Computed values

amorphous In-Ga-Zn oxide (In:Ga:Zn = 1:4:1), O atom (neighbours Ga at 1.93 Å (which has 4 O), Ga at 1.94 Å (4 O), In at 2.33 Å (5 O), In at 2.41 Å (5 O); 2.8 Å from the defect) at an O vacancy (charge +2; the missing O was bonded to 3 Ga; nearest metals Ga at 1.7 Å, Ga at 2.3 Å, Ga at 2.3 Å, Ga at 3.4 Å and Ga at 3.6 Å) by LAK ΔSCF on r2SCAN geometries (remark: not checked against measurements; a learned potential made the glass; without the cell's charged background, about 0.2 eV higher per unit of positive charge) → core-level O 1s binding-energy shift (relative to its element's mean in the defect-free film) 0.71 eV